formula	case	method	remark	result
amorphous indium gallium oxide with an atomic In:Ga ratio of 1:1	O atom (bonded to 2 In and 1 Ga; 2.77 Å from the defect) at an O vacancy (charge 0; the missing O was bonded to 2 In and 2 Ga; nearest metals Ga at 1.3 Å, In at 1.9 Å, In at 2.2 Å, Ga at 2.6 Å and Ga at 3.6 Å)	r2SCAN	such values missed their lab check; a learned potential made the glass	¹⁷O C_Q 4.14 MHz; electric field gradient asymmetry parameter 0.28
amorphous indium zinc oxide with an atomic In:Zn ratio of 2:1	O atom (bonded to 3 In and 1 Zn; 2.90 Å from the defect) at an O vacancy (charge 0; the missing O was bonded to 3 In; nearest metals In at 1.9 Å, In at 2.0 Å, In at 2.5 Å, Zn at 3.0 Å and Zn at 3.1 Å)	r2SCAN	such values missed their lab check; a learned potential made the glass	¹⁷O C_Q 1.40 MHz; electric field gradient asymmetry parameter 0.32
amorphous In-Ga-Zn oxide (In:Ga:Zn = 5:1:3)	O atom (bonded to 1 In, 1 Ga and 2 Zn; 3.43 Å from the defect) at interstitial H (charge +1; as a hydroxyl; nearest metals Zn at 2.3 Å, Zn at 2.4 Å, Zn at 2.6 Å, In at 2.8 Å and Zn at 3.0 Å)	r2SCAN	such values missed their lab check; a learned potential made the glass	¹⁷O C_Q 2.97 MHz; electric field gradient asymmetry parameter 0.53
amorphous mixed oxide of indium, gallium and zinc in the atomic proportions 1:2:1	O atom (bonded to 2 Ga and 1 Zn; 2.64 Å from the defect) at an O vacancy holding one H (charge -1; as H on metal; the missing O was bonded to 1 In and 2 Ga; nearest metals Ga at 1.9 Å, Ga at 1.9 Å, Zn at 3.0 Å, Ga at 3.1 Å and Ga at 3.2 Å)	HSE06 on r2SCAN geometries	such values missed their lab check; a learned potential made the glass; it may ionize in a larger cell; metals trap two of the electrons, and in HSE06 such forms are almost never as stable as charge +1; includes a lasting rearrangement of the glass	¹⁷O C_Q 5.32 MHz
amorphous In-Ga-Zn oxide (In:Ga:Zn = 5:1:6)	O atom (bonded to 4 Zn at 1.91 to 2.01 Å), defect-free, quenched sample 6	r2SCAN with semicore states	such values missed their lab check; a learned potential made the glass	¹⁷O C_Q 1.30 MHz
amorphous mixed oxide of indium, gallium and zinc in the atomic proportions 1:4:1	O atom (bonded to 2 Ga and 1 Zn at 1.88 to 1.97 Å), quenched structure 6, no defects	r2SCAN with semicore states	such values missed their lab check; a learned potential made the glass	¹⁷O C_Q 2.43 MHz
amorphous mixed oxide of indium, gallium and zinc in the atomic proportions 2:3:1	O atom (bonded to 3 Ga at 1.84 to 1.95 Å), quenched structure 6, no defects	r2SCAN with semicore states	such values missed their lab check; a learned potential made the glass	¹⁷O C_Q 6.33 MHz
amorphous mixed oxide of indium, gallium and zinc in the atomic proportions 3:1:1	O atom (bonded to 2 In and 1 Zn at 1.93 to 2.11 Å), quenched structure 8, no defects	LAK on r2SCAN geometries	such values missed their lab check; a learned potential made the glass	¹⁷O C_Q 3.89 MHz
amorphous In-Ga-Zn oxide (In:Ga:Zn = 4:1:1)	O atom (bonded to 3 In and 1 Zn; 3.57 Å from the defect) at an O vacancy holding one H (charge +1; as H on metal; the missing O was bonded to 2 In and 1 Ga; nearest metals Ga at 1.7 Å, In at 2.4 Å, In at 2.6 Å, In at 3.3 Å and In at 3.6 Å)	r2SCAN	such values missed their lab check; a learned potential made the glass	¹⁷O C_Q -0.75 MHz; electric field gradient asymmetry parameter 0.86
amorphous gallium zinc oxide with an atomic Ga:Zn ratio of 1:2	O atom (bonded to 1 Ga and 3 Zn; 3.40 Å from the defect) at an O vacancy (charge +2; the missing O was bonded to 1 Ga and 3 Zn; nearest metals Zn at 2.1 Å, Ga at 2.3 Å, Zn at 2.5 Å, Zn at 2.7 Å and Zn at 2.9 Å)	HSE06 on r2SCAN geometries	such values missed their lab check; a learned potential made the glass; includes a lasting rearrangement of the glass	¹⁷O C_Q -2.46 MHz
amorphous mixed oxide of indium, gallium and zinc in the atomic proportions 2:1:3	O atom (bonded to 2 Ga and 1 Zn at 1.82 to 1.94 Å), quenched structure 3, no defects	r2SCAN with semicore states	such values missed their lab check; a learned potential made the glass	¹⁷O C_Q 5.18 MHz
amorphous indium zinc oxide with an atomic In:Zn ratio of 5:1	O atom (bonded to 4 In; 3.11 Å from the defect) at interstitial H (charge +1; as a hydroxyl; nearest metals In at 2.6 Å, In at 2.7 Å, In at 2.8 Å, In at 2.9 Å and In at 3.1 Å)	r2SCAN	such values missed their lab check; a learned potential made the glass	¹⁷O C_Q -1.15 MHz; electric field gradient asymmetry parameter 0.81